Calculated properties

r2SCAN predicts that SrAs2O6 (P-31m) has a formation enthalpy of -1.9 eV atom⁻¹. r2SCAN predicts that an AlFeMn(10-13) slab (P63/mmc) (remark: perhaps lowered by a distortion) has an E_surf of 1.9 J m-2.